Simulation summary

Task: estimate the r2SCAN+rVV10 result for Ru_2 on H-terminated Si(100)-(2×1), one H per dimer atom (most stable isomer identified, with any surface reaction) (remark: an atom lies within the surface; the lowest form lies wholly beneath the top layer; it reacts with the surface, and a lower structure may well be missing).
Answer: shortest Ru-Ru bond length in the cluster 2.82 Å